Fe-Co-Al compound Fe2CoAl4 (No. 139), neutral Co on the Al site, 28-atom cell by DFT (PBEsol) (remark: doubtful: the average over energy may be far from the value at the Fermi level itself, and can even change the other way) -> electronic density of states near the Fermi level (within about 0.4 eV) 0.812 states/eV per atom
CaFe2Ni3 (P6/mmm), neutral Ni vacancy, 36-atom cell by r²SCAN+rVV10 -> electronic density of states near the Fermi level (within about 0.4 eV) 0.523 states/eV per atom, DOS spin polarization near E_F -48.38 %, net spin magnetic moment per cell 44.51 μB, highest spin moment of any atom 3.062 μB
Nb-W-Mo compound Nb6WMo5 (No. 71) by DFT-LDA -> electronic density of states near the Fermi level (within about 0.4 eV) 0.687 states/eV per atom
Ni-In-Sn compound Ni2InSn (No. 25), Co incorporated on the Ni sublattice (site 1 of 4), 1 in 12 by HSE06 hybrid DFT -> electronic density of states near the Fermi level (within about 0.4 eV) 0.346 states/eV per atom
Y-Cu-Ga compound Y5Cu4Ga (No. 123), Ge incorporated on the Ga sublattice, 1 in 4 by DFT-LDA -> electronic density of states near the Fermi level (within about 0.4 eV) 0.781 states/eV per atom
La-Ir-Cu compound La2Ir2Cu (No. 12) by DFT (PBEsol) (remark: doubtful: it relaxed to a cell whose proportions differ from the given one's by over 8%) -> electronic density of states near the Fermi level (within about 0.4 eV) 0.625 states/eV per atom
6H-FeBaO3, Ir incorporated on the Fe sublattice (site 1 of 2), 1 in 6 by mBEEF -> electronic density of states near the Fermi level (within about 0.4 eV) 0.216 states/eV per atom, DOS spin polarization near E_F -20.55 %, net spin magnetic moment per cell 23 μB, highest spin moment of any atom 4.002 μB
ZrHf3CN2 (No. 160), O incorporated on the N sublattice (next to 6 Hf), 1 in 8 by r2SCAN meta-GGA -> electronic density of states near the Fermi level (within about 0.4 eV) 0.442 states/eV per atom
Pd4Pt2CoAl2 (Cm) by DFT (PBEsol) -> electronic density of states near the Fermi level (within about 0.4 eV) 0.769 states/eV per atom, DOS spin polarization near E_F -46.36 %, highest spin moment of any atom 1.680 μB, energy of mixing ΔE_mix (reference states: Pd6CoAl2 and Pt6CoAl2, both in space group Fmmm) -8.063 meV per atom
gold nickel selenide AuNi5Se8 (No. 119), Bi incorporated on the Se sublattice (next to 1 Au and 3 Ni), 1 in 16 by mTASK -> electronic density of states near the Fermi level (within about 0.4 eV) 0.537 states/eV per atom
Ta-Ti-Sn-Pb compound Ta4Ti2SnPb (No. 5) by DFT (PBEsol) -> electronic density of states near the Fermi level (within about 0.4 eV) 1.132 states/eV per atom, energy of mixing ΔE_mix (reference states: Ti6SnPb and Ta6SnPb, both in space group F4132) 12.92 meV per atom
Fe6CoGe (R-3m) by r²SCAN-L -> electronic density of states near the Fermi level (within about 0.4 eV) 0.647 states/eV per atom, DOS spin polarization near E_F -34.58 %, highest spin moment of any atom 2.674 μB
FeCo3Rh4As8 (Cm) by DFT (PBEsol) -> electronic density of states near the Fermi level (within about 0.4 eV) 0.502 states/eV per atom, energy of mixing ΔE_mix (reference states: CoRhAs2 and FeRhAs2, both in space group Pmn21) -3.137 meV per atom
Ta-Nb-W compound Ta3NbW4 (No. 47), Sc incorporated on the Nb sublattice, 1 in 4 by MS-B86bl -> electronic density of states near the Fermi level (within about 0.4 eV) 0.810 states/eV per atom
rock-salt HfC by WC -> electronic density of states near the Fermi level (within about 0.4 eV) 0.144 states/eV per atom
strontium lanthanum iridium germanide SrLaIr4Ge4 (No. 123), As incorporated on the Ge sublattice (site 1 of 2), 1 in 16 by SG4 -> electronic density of states near the Fermi level (within about 0.4 eV) 0.391 states/eV per atom